First-principles data

[transition-state theory on rev-vdW-DF2//r²SCAN+rVV10 (no better than guessing on published processes)] bare Ru(0001) versus amorphous SiO2 with 4.1 OH per nm², initial uptake of dicarbonyl(cyclopentadienyl)(ethyl)ruthenium after the inhibitor acetylacetone (enol) (100 Pa; a full layer wherever it stays), precursor at 10 Pa (remark: this method missed its lab check on sticking probabilities; first steps on ideal surfaces, not a film's selectivity; one patch of a glass that a learned potential made; the slab has a lower form; this approach missed its lab check on selectivity; uptake on Ru(0001) may be too high; uptake on SiO2 is rough): log10 of the uptake rate on Ru(0001) over that on SiO2 (150 °C) = -6.8, log10 of the uptake rate on Ru(0001) over that on SiO2 (250 °C) = -5.9, log10 of the uptake rate on Ru(0001) over that on SiO2 (350 °C) = -5.2